Calculated properties

We ran HSE06 on In$_2$PbS$_5$ (P1, triclinic) (at the lattice parameters of In$_2$SnS$_5$) and found that its electron band mass is 0.36 m_e. When LaYAl2O6 (Imm2) (-0.8% uniaxial strain along [100]) is calculated with r²SCAN, the electron band mass is 0.77 m_e.